Computed values

[CHGNet 0.3.0 (machine-learned potential)] TaAlSi (space group P21/m), (010)-plane biaxial strain: +1.5%: elastic strain energy = 2.150 meV/atom, direction-averaged in-plane stress σip (positive for tension) = 1.468 GPa
[r2SCAN] NbNi2Al8 (space group Immm), (100)-plane biaxial strain: +1.5%: elastic strain energy = 4.098 meV/atom, direction-averaged in-plane stress σip (positive for tension) = 2.917 GPa
[MACE-MPA-0 (machine-learned potential)] GdCuSi (space group P63/mmc), under biaxial strain of -4.5% in the (10-10) plane, other dimensions fixed: elastic strain energy = 50.26 meV/atom, direction-averaged in-plane stress σip (positive for tension) = -10.41 GPa
[HSE06] Be2BO3H (space group R-3c), (0001)-plane biaxial strain: +3% (remark: doubtful: two programs disagree under PBEsol): elastic strain energy = 21.25 meV/atom
[PBEsol] BaPb3 (space group R-3m), uniaxial strain ε = +1.5% along [0001] (remark: doubtful): elastic strain energy = 1.290 meV/atom
[r2SCAN] SrBi2SnO6 (space group R3), under biaxial strain of -2.4% in the (10-10) plane, other dimensions fixed: elastic strain energy = 11.51 meV/atom, direction-averaged in-plane stress σip (positive for tension) = -4.908 GPa
[SevenNet-0 (machine-learned potential)] Na4BaAs2 (space group R-3m), (10-10)-plane biaxial strain: +1%: elastic strain energy = 0.557 meV/atom, direction-averaged in-plane stress σip (positive for tension) = 0.314 GPa
[r2SCAN] Ag2ZnSnS3Te (space group Cm), +4.5% shear strain between [100] and [010]: elastic strain energy = 1.316 meV/atom, shear stress = 0.376 GPa